Simulation summary

Compound & System & Theory & Remark & B 1s initial-state shift vs. B bound to 3 Cl in BCl3(g) [eV] \\
\hline
p(2×2) asymmetric-dimer reconstruction of clean Ge(100) & B atom (bonded to 3 Cl, and to Ge of the surface) of intact adsorbed BCl3, coverage 0.78 per nm² & r2SCAN ΔSCF on r2SCAN+rVV10 geometries & not checked against measurements; partly dissociated, with a bond stretched by over 18%; at best metastable, as a reacted form is lower & -1.06 \\